HSE06 gives the (010) surface of CsTlTeSe2 (space group C2/m) (8.1 Å film) a calculated min. direct gap of 0.638 eV. LAK gives a GeSi3(110) slab (space group I-42d, No. 122) (slab thickness 7.8 Å, H-passivated) a calculated min. direct gap of 1.805 eV. PBEsol gives the (11-20) surface of RuTlTeO6 (space group P312) (10.5 Å film) (remark: doubtful: the gap is so narrow that the bands may be crossed or inverted) a calculated min. direct gap of 0.100 eV. GW (G0W0@PBE) predicts that TlCl (space group Fm-3m, No. 225) has a calculated min. direct gap of 3.815 eV. Measurements on TlCl (Pm-3m) find a smallest direct gap of 3.42 eV.